Within rVV10, 1T-TaSe2 (P-3m1) (-1% uniaxial strain along [1-100]) is found to have a lowest optical phonon frequency at Γ (imaginary shown as negative) of 137.9 cm-1.